DFT results

## BiSbSi2O7 (C2)
r2SCAN meta-GGA results
onset of strong absorption (10 per μm): 4.288 eV
reflectance at 589 nm: 12.40 %
refractive index at 589 nm: 2.087
extinction coefficient at 589 nm: 0.000
refractive index at 193 nm: 2.113
extinction coefficient at 193 nm: 1.197

## CdZn3O4 (R-3m), -1% biaxial strain in the (0001) plane
HSE06 hybrid DFT results
onset of strong absorption (10 per μm): 3.696 eV
reflectance at 589 nm: 13.62 %
refractive index at 589 nm: 2.170
extinction coefficient at 589 nm: 0.001
refractive index at 193 nm: 2.157
extinction coefficient at 193 nm: 0.694

## Li2TaBiO6 (R3)
HSE06 hybrid DFT results
onset of strong absorption (10 per μm): 3.572 eV
reflectance at 589 nm: 15.67 %
refractive index at 589 nm: 2.310
extinction coefficient at 589 nm: 0.000
refractive index at 193 nm: 2.694
extinction coefficient at 193 nm: 0.528

## AgInOS (P2_1/c), at the lattice parameters of AgGaOS
DFT (PBEsol) results
onset of strong absorption (10 per μm): 2.470 eV
reflectance at 589 nm: 24.28 %
refractive index at 589 nm: 2.905
extinction coefficient at 589 nm: 0.314
refractive index at 193 nm: 1.799
extinction coefficient at 193 nm: 1.435

## tetragonal InTe (I4/mcm), uniaxially strained by +2.4% along [001]
HSE06 hybrid DFT results
onset of strong absorption (10 per μm): 1.910 eV
reflectance at 589 nm: 39.09 %
refractive index at 589 nm: 4.258
extinction coefficient at 589 nm: 0.563
refractive index at 193 nm: 1.101
extinction coefficient at 193 nm: 2.196

## HfZrSi2C4 (P3m1)
r2SCAN meta-GGA results
onset of strong absorption (10 per μm): 1.249 eV
reflectance at 589 nm: 26.68 %
refractive index at 589 nm: 2.800
extinction coefficient at 589 nm: 0.914
refractive index at 193 nm: 2.672
extinction coefficient at 193 nm: 2.112

## Cu2VSeO3 (Cm)
r²SCAN+D3(BJ) results
onset of strong absorption (10 per μm): 0.421 eV
reflectance at 589 nm: 29.24 %
refractive index at 589 nm: 2.902
extinction coefficient at 589 nm: 1.086
refractive index at 193 nm: 1.780
extinction coefficient at 193 nm: 0.919

## beta-MoSi2, uniaxially strained by -0.5% along [11-20]
HSE06 hybrid DFT results
onset of strong absorption (10 per μm): 1.698 eV
reflectance at 589 nm: 50.76 %
refractive index at 589 nm: 5.695
extinction coefficient at 589 nm: 1.199
refractive index at 193 nm: 3.228
extinction coefficient at 193 nm: 3.453
measured: unstrained MoSi2 (C11b, I4/mmm): refractive index = 4.778 (single crystal, at 1239.8 nm, in the basal plane, ellipsometry)

## wurtz-stannite Cu2CdSiS4, 5 GPa
DFT (PBEsol) results
onset of strong absorption (10 per μm): 2.815 eV
reflectance at 589 nm: 27.37 %
refractive index at 589 nm: 3.190
extinction coefficient at 589 nm: 0.115
refractive index at 193 nm: 2.231
extinction coefficient at 193 nm: 1.696

## K2MgCl2I2 (I4/mmm), 1.5 GPa
GW (G0W0@PBEsol) results
onset of strong absorption (10 per μm): 7.280 eV
reflectance at 589 nm: 7.314 %
refractive index at 589 nm: 1.741
extinction coefficient at 589 nm: 0.000
refractive index at 193 nm: 2.122
extinction coefficient at 193 nm: 0.063

## SnO (Pca2_1), uniaxially strained by -1.5% along [100]
rev-vdW-DF2 results
onset of strong absorption (10 per μm): 2.621 eV
reflectance at 589 nm: 26.77 %
refractive index at 589 nm: 3.144
extinction coefficient at 589 nm: 0.002
refractive index at 193 nm: 1.680
extinction coefficient at 193 nm: 1.248
measured: unstrained SnO (P4/nmm): refractive index = 2.78 (at 589 nm)

## chalcopyrite ZnSnP2 (I-42d)
MGGAC results
onset of strong absorption (10 per μm): 2.796 eV
reflectance at 589 nm: 29.34 %
refractive index at 589 nm: 3.362
extinction coefficient at 589 nm: 0.080
refractive index at 193 nm: 1.626
extinction coefficient at 193 nm: 2.634